DFT results

Formula; Symmetry; Theory; Enthalpy of mixing ΔH_mix from the Cc end members CdSiPAs and CdGePAs [meV atom⁻¹]
Cd2SiGeP2As2; P1; HSE; 0.082